First-principles data

According to PBEsol, Ag2CdGeTe4 (I-42m) has a Hill-averaged shear modulus GH of 14.11 GPa, an isotropic Young's modulus in the Voigt–Reuss–Hill (VRH) scheme of 38.47 GPa, a C11 of 58.90 GPa, a C12 of 40.85 GPa, a C13 of 41.24 GPa and a C33 of 56.98 GPa.
At the PET-OMat-S (machine-learned potential) level, Al3PdLa3Si2 (P-62m) shows a Hill-averaged shear modulus GH of 41.73 GPa, an isotropic Young's modulus in the Voigt–Reuss–Hill (VRH) scheme of 105.4 GPa, a C11 of 103.4 GPa, a C12 of 47.38 GPa, a C13 of 56.84 GPa and a C33 of 151.5 GPa.
At the PET-MAD-S 1.6 (machine-learned potential) level, CdScCsCl6 (P312) shows a Hill-averaged shear modulus GH of 7.52 GPa, an isotropic Young's modulus in the Voigt–Reuss–Hill (VRH) scheme of 19.77 GPa, a C11 of 31.75 GPa, a C12 of 14.74 GPa, a C13 of 12.44 GPa and a C33 of 21.62 GPa.
According to PET-OMAD-S (machine-learned potential), Ga3BNP3 (Amm2) has a Hill-averaged shear modulus GH of 68.66 GPa, an isotropic Young's modulus in the Voigt–Reuss–Hill (VRH) scheme of 170.9 GPa, a Poisson's ratio (Voigt–Reuss–Hill average) of 0.244, an empirically predicted hardness HV of 10.37 GPa, a longitudinal sound speed in the polycrystalline material of 6.800 km/s and an aggregate shear-wave velocity VS of 3.955 km/s.
According to MACE-MPA-0 (machine-learned potential), RuTi2Hf2 (R-3m) has a Hill-averaged shear modulus GH of 46.25 GPa, an isotropic Young's modulus in the Voigt–Reuss–Hill (VRH) scheme of 124.3 GPa, a C11 of 189.4 GPa, a C12 of 108.0 GPa, a C13 of 99.28 GPa and a C33 of 206.4 GPa.
According to PBEsol, BiAuKRb (P21/m) has a Hill-averaged shear modulus GH of 7.09 GPa, an isotropic Young's modulus in the Voigt–Reuss–Hill (VRH) scheme of 18.50 GPa, a Poisson's ratio (Voigt–Reuss–Hill average) of 0.305, a longitudinal sound speed in the polycrystalline material of 2.037 km/s and an aggregate shear-wave velocity VS of 1.078 km/s.
According to PET-MAD-S 1.6 (machine-learned potential), LuHfZr2N (P4/mmm) has a Hill-averaged shear modulus GH of 58.31 GPa, an isotropic Young's modulus in the Voigt–Reuss–Hill (VRH) scheme of 150.2 GPa, a C11 of 164.4 GPa, a C12 of 90.15 GPa, a C13 of 88.66 GPa and a C33 of 200.5 GPa.
According to PET-OMAD-S (machine-learned potential), ZnTi6Sb2 (P-62m) has a Hill-averaged shear modulus GH of 56.52 GPa, an isotropic Young's modulus in the Voigt–Reuss–Hill (VRH) scheme of 145.9 GPa, a C11 of 202.9 GPa, a C12 of 78.76 GPa, a C13 of 91.45 GPa and a C33 of 134.9 GPa.
According to PET-OMAD-S (machine-learned potential), Sc5InN6 (P-3m1) has a Hill-averaged shear modulus GH of 133.8 GPa, an isotropic Young's modulus in the Voigt–Reuss–Hill (VRH) scheme of 327.0 GPa, a C11 of 397.9 GPa, a C12 of 102.0 GPa, a C13 of 95.51 GPa and a C33 of 383.8 GPa.
At the LDA level, HgSn2O2Cl2 (C2/m) (remark: doubtful: it relaxed to a cell whose proportions differ from the given one's by over 8%) shows a Hill-averaged shear modulus GH of 15.49 GPa, an isotropic Young's modulus in the Voigt–Reuss–Hill (VRH) scheme of 41.15 GPa, an ω_max(Γ) of the simulation cell of 485.8 cm-1, a Poisson's ratio (Voigt–Reuss–Hill average) of 0.329, a longitudinal sound speed in the polycrystalline material of 3.043 km/s and an aggregate shear-wave velocity VS of 1.537 km/s.
At the PBEsol level, InLiAs (P-3m1) shows a Hill-averaged shear modulus GH of 27.68 GPa, an isotropic Young's modulus in the Voigt–Reuss–Hill (VRH) scheme of 68.62 GPa, a C11 of 83.87 GPa, a C12 of 21.36 GPa, a C13 of 25.05 GPa and a C33 of 84.23 GPa.
At the PBEsol level, AlInSe3 (R32) shows a Hill-averaged shear modulus GH of 26.26 GPa, an isotropic Young's modulus in the Voigt–Reuss–Hill (VRH) scheme of 70.23 GPa, a C11 of 115.7 GPa, a C12 of 62.23 GPa, a C13 of 45.14 GPa and a C33 of 112.7 GPa.